First-principles data

HISS+SOC predicts that an atomically thin sheet of rhombohedral Li2SeI6 (space group R-3) (2 monolayers) has an ionization potential of 6.98 eV.